Computed values

## amorphous SiO2 with 4.1 OH per nm², bis(ethylcyclopentadienyl)ruthenium adsorbed on a full inhibitor layer of hexamethyldisilazane (bound by SiMe3(NHSiMe3) + H* → SiC3H9* + SiC3H11N; 2.8 per nm²), 1.45 nm² cell
optB88-vdW//r2SCAN+rVV10 results
remark: not checked against measurements; one patch of a glass that a learned potential made; the slab has a lower form
molecular adsorption energy (negative if bound): -0.81 eV

## amorphous Si3N4 with 4.3 NH2 and 4.3 NH per nm², bis(ethylcyclopentadienyl)ruthenium adsorbed on a full inhibitor layer of butylamine (bound by BuNH2 → C4H11N*; 1.7 per nm²), less one molecule per cell,, 1.16 nm² cell
ωB97M-V//r2SCAN+rVV10 results
remark: not checked against measurements; one patch of a glass that a learned potential made; the slab has a lower form
molecular adsorption energy (negative if bound): -1.19 eV

## bare W(110) surface, H2 adsorbed on a full inhibitor layer of methanesulfonic acid (bound by MeSO3H → CH3SO3* + ½ H2; 6.1 per nm²), 1.48 nm² cell
RPBE//r2SCAN+rVV10 results
remark: r2SCAN+rVV10 missed its lab check on layers' densities and losses
molecular adsorption energy (negative if bound): 0.00 eV

## Ru(0001), with a quarter layer of O in hcp hollows (2×2), aniline adsorbed, 1.01 nm² cell
rev-vdW-DF2//r2SCAN+rVV10 results
remark: not checked against measurements
molecular adsorption energy (negative if bound): -1.55 eV